Q: What does PBEsol+DMFT at 600 K with a fixed double counting give for orthorhombic GaFeMn in Pnma?
A: The magnetic-ion character at the poorer band edge in DMFT, set to 0 if gapless or if a wide band determines the gap is 0.00 % and the mean long-time local moment on manganese in dynamical mean-field theory is 3.05 μB.